First-principles data

bcc Mo(211) under a thin melt-quenched Ta layer, 25×10¹⁸ atoms/m² layer, arithmetic mean of 2 samples, lateral supercell area 146 Å² by r²SCAN (remark: a learned potential made the layer) -> mean length of the Mo–Ta bonds joining the added atoms to the substrate 3.00 Å